Simulation summary

Fe in place of Ga at the 180° domain wall on (21-30) in wurtzite GaN, an IDB* with a kink every 2½ cells, whose step moves those kinks, charge 0, one defect per 87 Å² of wall by PBEsol on r²SCAN+rVV10 geometries (remark: not checked against measurements) -> barrier for the wall to step through the defect (easier direction) 0.956 eV, barrier for the wall to step through the defect (harder direction) 0.958 eV, highest overall climb for the wall to pass the defect (easier direction) 1.184 eV, highest overall climb for the wall to pass the defect (harder direction) 1.184 eV, barrier for the same area of wall without the defect 1.095 eV
amorphous Al2O3 with 7.2 F atoms/nm², F atom (in a molecule with no bond to the surface; bonded to Cl; one of 2 alike) of intact adsorbed ClF3, surface coverage 0.90 nm⁻² by r²SCAN ΔSCF on r²SCAN+rVV10 geometries (remark: not checked against measurements; one small patch, and a learned potential made the glass; the surface is metastable, as it has a lower form; partly dissociated, with a bond stretched by over 18%; a bond of the surface opens) -> initial-state part of the F 1s shift (relative to F bonded to Cl in gaseous ClF3, a mean over 2 such atoms) 1.80 eV